crystal & symmetry & system & method & remark & bulk modulus K [GPa] & expt. \\
\hline
Pb2ZrTiO6 & I4mm & - & DFT-PBE & - & 47 & PbZr0.5Ti0.5O3 (alloy): bulk modulus = 76 GPa (ceramic, sample possibly porous) \\
C5GeSi4 & R3m & - & GFN1-xTB (tight binding) & - & 197 & - \\
Hf5N8Zr3 & Cm & - & PET-OMAD-S (machine-learned potential) & - & 257 & - \\
BiNa6Sb & P-6m2 & using the Na6AsBi cell parameters & DFT-PBEsol & - & 26 & - \\
Pb4SnTe5 & I4/mmm & - & GFN1-xTB (tight binding) & - & 97 & - \\
Pb2SSe & Imma & - & PET-MAD-S 1.6 (machine-learned potential) & - & 52 & - \\
fluorite-type Al2Pt & Fm-3m & - & SevenNet-0 (machine-learned potential) & - & 125 & - \\
GaAs & I4mm & at 1.5 GPa & rVV10 & - & 64 & GaAs (cubic, F-43m) at ambient pressure: bulk modulus = 75 GPa \\
Al2AsGaSb2 & P3m1 & - & PET-OMat-S (machine-learned potential) & - & 50 & - \\
NiAs-type AlAs & - & - & DFT-r2SCAN & - & 94 & bulk modulus = 73 GPa (NiAs type, high-pressure phase, extrapolated to zero pressure, EDXD) \\
antifluorite Li2Se & - & - & DFT-PBE & - & 34 & - \\
Ag7CaHfHg3 & Pm & - & MACE-MPA-0 (machine-learned potential) & - & 56 & - \\
NaCl-type InTe & - & - & DFT-PBE & - & 40 & bulk modulus = 69.7 GPa (6-coordinate) \\
BiMnSn & Fmmm & - & MACE-MPA-0 (machine-learned potential) & - & 52 & - \\
F3Li2Na & P2/m & - & PET-MAD-S 1.6 (machine-learned potential) & - & 63 & - \\
LaY4P5 & R-3m & - & SevenNet-0 (machine-learned potential) & - & 82 & - \\
BiGa4Sb3 & Amm2 & - & PET-OMAD-S (machine-learned potential) & - & 46 & - \\
Li3Pb & Fm-3m & - & DFT-PBEsol & - & 27 & - \\
Mo6PtTi & Pm-3 & - & PET-OMAD-S (machine-learned potential) & - & 244 & - \\
Pb8SSe7 & Pmmm & - & DFT (LDA) & - & 61 & - \\
Fe2PdPt & Pmm2 & - & PET-OMat-S (machine-learned potential) & - & 127 & - \\
InBP2 & P3m1 & - & MACE-MPA-0 (machine-learned potential) & - & 70 & - \\
AsIn3PSb & Imm2 & - & DFT (LDA) & - & 58 & - \\
body-centered cubic Ni & - & - & MEAM (force field) & doubtful: the cell is unstable against strain in DFT & 187 & Ni (Fm-3m): bulk modulus = 186 GPa (isothermal) \\